We ran CAM-B3LYP on CsLiAuBi in Ama2 and found that its calculated band gap is 2.95 eV.